{"compound": "the gas-phase silylation NiCp2 + SiH4 → Ni(SiH3)Cp + CpH", "method": "PBE0-D3(BJ)//ωB97X-D3(BJ)", "remark": "not checked against measurements", "heat of reaction ΔH at 298 K [kJ/mol]": 136.1}